Calculated properties

When NpB2O6 in C2, monoclinic is calculated with r2SCAN+rVV10, the B–O nearest-neighbor distance is 1.33 angstrom and the Np–O nearest-neighbor distance is 1.75 angstrom.
We ran r²SCAN on Sr3PdGa3Ge2 in P-62m, hexagonal and found that its Pd–Ga nearest-neighbor distance is 2.81 angstrom, its Ga–Ge nearest-neighbor distance is 2.88 angstrom and its Sr–Pd nearest-neighbor distance is 3.03 angstrom.
We ran r²SCAN on MnPdZn2 in Fm-3m, cubic and found that its Mn–Zn nearest-neighbor distance is 2.63 angstrom and its Pd–Zn nearest-neighbor distance is 2.63 angstrom.
When K3GaTe3 in P21/c, monoclinic is calculated with r2SCAN+rVV10, the Ga–Te nearest-neighbor distance is 2.59 angstrom and the K–Te nearest-neighbor distance is 3.43 angstrom.